Crystal; Space group; Case; Method; Result
monoclinic Zr2I4BrCl; Pm, No. 6; -; r2SCAN+D3(BJ); alloy formation enthalpy from the Amm2 parent compounds ZrI2Cl and ZrI2Br 0.197 meV/atom
BaMg2Ge2; -; (100) film, about 9 Å thick; vdW-DF3-opt2; density of states N(E) averaged over approximately EF ± 0.2 eV 0.307 states/eV per atom
tetragonal SrGa2S4 (strontium thiogallate); I422, No. 97; -; PBEsol; bulk elastic modulus 39 GPa
α-titanium; -; substitutional Au dopant, site fraction 1/36; r2SCAN+rVV10; energy of substitution -0.80 eV